DFT results

| Crystal | Case | Method | Remark | Segregation energy from a substitutional site in bulk HfO2 (negative if bound) (most stable site) [eV] |
|---|---|---|---|---|
| Al substituting for Hf at the (110) twin boundary in monoclinic HfO2 | charge -1, one solute atom per 1.15 nm² | PBEsol | not checked against measurements; no finite-size charge correction | -0.40 |